Computed values

* trirutile zinc antimonate: Meep, on r²SCAN with the gap of HSE06 extinction ratio of the wire-grid polarizer at 248 nm 5.4 dB, transmittance of the wire-grid polarizer at 248 nm 80 %
* Ag3Sn in I4/mmm, gap: HSE06, wavelength: 248, period: 100, width: 30, height: 150: Meep, on r²SCAN extinction ratio of the wire-grid polarizer at 248 nm 14.6 dB, transmittance of the wire-grid polarizer at 248 nm 39 %